r²SCAN+rVV10 gives the reaction [CHO2]* + Hf(NMe2)4 → NMe2* + [CHO2]Hf(NMe2)3* (Hf(NMe2)4 = tetrakis(dimethylamido)hafnium) at a full inhibitor layer of HCOOH (bound by HCOOH → CHO2* + ½ H2; 7.6 per nm²), less one molecule per cell, on clean Ru(0001) (1.57 nm² periodic slab model) (remark: not checked against measurements; from a constrained structure, not a true saddle) a transition-state energy (relative to the separated reactants) of 0.48 eV and an activation barrier (from the adsorbed state) of 1.44 eV. harmonic transition-state theory on rev-vdW-DF2 gives the decomposition of surface-bound CH3C(CH)CH2 to surface-bound CH3C(CH)CH and hydrogen adatom on Mo(110) (remark: this method missed its lab check on barriers) a log10 of the forward rate constant in s⁻¹ (200 °C) of 10.3, a log10 of the forward rate constant in s⁻¹ (300 °C) of 10.9, a log10 of the forward rate constant in s⁻¹ (400 °C) of 11.3 and a log10 of the backward rate constant in s⁻¹ (300 °C, per site at unit coverages) of 5.6.